When AlGa2NiRu2Hf3 [Amm2] is calculated with rSCAN (remark: doubtful: it includes the strain energy of another functional's geometry), the formation enthalpy is -0.68 eV atom⁻¹.
When SnGa3IrScY2Ge [Pm] is calculated with PBEsol, the formation enthalpy is -0.79 eV atom⁻¹.
We ran LDA on AlGa3N2P2 [R3m] (remark: doubtful: it includes the strain energy of another functional's geometry) and found that its formation enthalpy is -0.41 eV atom⁻¹.
When GaAl5NP3As2 [Pm] is calculated with PET-MAD-S 1.6 (machine-learned potential), the formation enthalpy is -0.61 eV atom⁻¹.
We ran optB86b-vdW on Hf4Ag3PdCu4 [I4mm] (remark: doubtful: it includes the strain energy of another functional's geometry) and found that its formation enthalpy is -0.18 eV atom⁻¹.
We ran MACE-MPA-0 (machine-learned potential) on HfMg2O4 [C2/m] and found that its formation enthalpy is -3.16 eV atom⁻¹.
When Al5CuCo4 [P4/mmm] is calculated with r²SCAN, the formation enthalpy is -0.48 eV atom⁻¹.
We ran PBEsol on Ga5Co2Sr [Immm] and found that its formation enthalpy is -0.37 eV atom⁻¹.
We ran HSE06 on Ag2TeS [Cmc21] (remark: doubtful: it includes the strain energy of another functional's geometry) and found that its formation enthalpy is -0.05 eV atom⁻¹.
We ran HSE06+D3(BJ) on Ga2Te4S [C2/m] (remark: doubtful: it includes the strain energy of another functional's geometry) and found that its formation enthalpy is -0.17 eV atom⁻¹.
We ran r²SCAN+D3(BJ) on Rb3O4F [I4/mmm] (remark: doubtful: it includes the strain energy of another functional's geometry) and found that its formation enthalpy is -1.34 eV atom⁻¹.
We ran HSE06 on SnRuCe [C2/m] (remark: doubtful: it includes the strain energy of another functional's geometry) and found that its formation enthalpy is -0.85 eV atom⁻¹.